Calculated properties

Crystal & Case & Theory & Remark & Shift of the onset of the O K-edge absorption (relative to the same atom without the defect) [eV] & Shift of the centroid of the O K-edge absorption (relative to the same atom without the defect) [eV] \\
\hline
non-crystalline InGaZnO$_{4}$ & O atom (neighbours Ga at 1.89 Å (which has 4 O), Zn at 2.00 Å (4 O), Zn at 2.12 Å (4 O), Zn at 2.13 Å (4 O); 2.41 Å from the defect) at an O vacancy (charge 0; the missing O was bonded to 1 In and 3 Zn; nearest metals In at 1.5 Å, Zn at 2.0 Å, Zn at 2.1 Å, Zn at 2.2 Å and Ga at 3.9 Å) & r2SCAN with half a core hole & such values missed their lab check; a learned potential made the glass & -0.19 & -0.26 \\